| crystal | case | method | remark | result |
|---|---|---|---|---|
| amorphous SiO2 slab bearing 4.1 OH per square nanometer of surface | band of the Mo-O stretch of O bonded to Mo (one mode per cell) at the reacting site after the step O-H* + O-MoOCl3* → (O)2MoOCl2* + HCl (earlier: MoOCl4 binds at O-H and loses Cl as HCl), 1.5 nm² surface cell | rev-vdW-DF2 | not checked against measurements; one small patch, and a learned potential made the glass; the product may have lower forms | surface-normal component of the infrared intensity per cell 29 km/mol |
| Si(100)-2×1 saturated with one NH2 and one H per dimer (NH2 groups aligned on one side of the row) | band of the rock of NH2 bonded to Hf and Si (mixed with the twist of NH2 bonded to Hf and Si; one mode per cell) at the reacting site after the step N-H* + Hf(NEtMe)4 → N-Hf(NEtMe)3* + HNEtMe, 1.2 nm² surface cell | DFT (PBEsol) | not checked against measurements; the product may have lower forms | surface-normal component of the infrared intensity per cell 1.2 km/mol |
| amorphous HfO2 slab bearing 6.7 OH per square nanometer of surface | band of the Hf-Cl stretch of Cl bonded to Hf (one mode per cell) at the reacting site after the step O-H* + O-HfCl3* → (O)2HfCl2* + HCl (earlier: HfCl4 binds at O-H and loses Cl as HCl), 1.2 nm² surface cell | r2SCAN+rVV10 | not checked against measurements; one small patch, and a learned potential made the glass; the product may have lower forms; less sure, as it couples to atoms that were held | surface-normal component of the infrared intensity per cell 16 km/mol |
| amorphous InGaZnO4 slab bearing 6.9 OH per square nanometer of surface | band of the O-H stretch of hydrogen-bonded OH bonded to two Zn (one mode per cell) at the reacting site before the step O-AlCl2* + H2O → O-AlCl(OH)* + HCl (earlier: AlCl3 monomer binds at O-H and loses Cl as HCl), 1.2 nm² surface cell | DFT (PBEsol) | not checked against measurements; one small patch, and a learned potential made the glass; rough, from few k-points | in-plane IR intensity per cell (x + y) 390 km/mol |